Computed values

Within DFT (PBE), B6AlInP4As4 (P1) (remark: doubtful: it includes the strain energy of another functional's geometry) is found to have an energy of mixing from B3AlP2As2 and B3InP2As2 in the Cm structure of 9.782 meV/atom.